At the LDA level, a (11$\bar{2}$0) slab of CdZn$_{3}$S$_{2}$Te$_{2}$ (space group #156) (4.1 Å thick) (remark: doubtful: it includes the strain energy of another functional's geometry) shows a surface energy γ of 0.40 J m-2.

According to PBEsol, a (110) slab of ZrAuGa (space group #62) (6.9 Å thick) has a surface energy γ of 1.86 J m-2.

According to r²SCAN, a (11$\bar{2}$0) slab of CsTiO$_{6}$I (space group #149) (7.8 Å thick) has a surface energy γ of 0.60 J m-2.

According to r²SCAN, a (100) slab of Ca$_{2}$Sc$_{2}$Sb$_{2}$P (space group #139) (12.1 Å thick) has a surface energy γ of 0.65 J m-2.

At the SevenNet-0 (machine-learned potential) level, a (10$\bar{1}$0) slab of Ca$_{3}$Pd$_{2}$In$_{3}$Ge (space group #189) (6.6 Å thick) shows a surface energy γ of 0.62 J m-2.

According to HSE06, the (010) surface of wolframite-type ScNbO4 (space group P2/c) (11.3 Å film) (remark: doubtful: the cells may differ in a second way, such as a distortion that only some of them made, so their differences needn't come from the stated change) has a surface energy γ of 0.85 J m-2.

According to r²SCAN, a (010) slab of GaAlNSb (space group #9) (7.5 Å thick) has a surface energy γ of 0.64 J m-2.

According to r²SCAN, a (010) slab of Mg$_{2}$HfZr$_{3}$N$_{6}$ (space group #12) (14.3 Å thick) has a surface energy γ of 2.49 J m-2.

At the MS1 level, a (100) slab of LaFeCN (space group #129) (3.6 Å thick) (remark: doubtful: it includes the strain energy of another functional's geometry) shows a surface energy γ of 1.65 J m-2.

According to HSE06, a (110) slab of LaYAg$_{2}$ (space group #225) (7.8 Å thick) (remark: doubtful: it includes the strain energy of another functional's geometry) has a surface energy γ of 0.91 J m-2.

According to MS-PBEl, the (10-10) surface of Mg3Y3PtPd2 (space group P-62m) (6.3 Å film) (remark: doubtful: it includes the strain energy of another functional's geometry) has a surface energy γ of 1.18 J m-2.

According to PBEsol, a (11$\bar{2}$0) slab of Ru$_{2}$CoNi (space group #166) (7.8 Å thick) has a surface energy γ of 2.97 J m-2.

At the optB88-vdW level, the (101) surface of Sr4Ca3 (space group I4/mmm) (9.1 Å film) (remark: doubtful: it includes the strain energy of another functional's geometry) shows a surface energy γ of 0.46 J m-2.

At the PET-OMat-S (machine-learned potential) level, the (0001) surface of Ag6Al (space group R-3) (9.3 Å film) shows a surface energy γ of 0.79 J m-2.

At the SG4 level, a (001) slab of SbP$_{5}$ (space group #11) (10.8 Å thick) (remark: doubtful: it includes the strain energy of another functional's geometry) shows a surface energy γ of 0.40 J m-2.

According to r²SCAN, a (11$\bar{2}$0) slab of potassium hexafluoroarsenate (KAsF$_{6}$) (space group #166) (7.5 Å thick) has a surface energy γ of 0.11 J m-2.